When Ni2InSn3 (P42/mcm, No. 132) is calculated with HSE06 (remark: doubtful: it includes the strain energy of another functional's geometry), the energy per atom referenced to the Pn-3m atomic arrangement is 6.047 meV/atom.
We ran PBEsol on Au2ZnGa3 (P42/mcm, No. 132) (remark: doubtful) and found that its energy per atom referenced to the Pn-3m atomic arrangement is 4.676 meV/atom.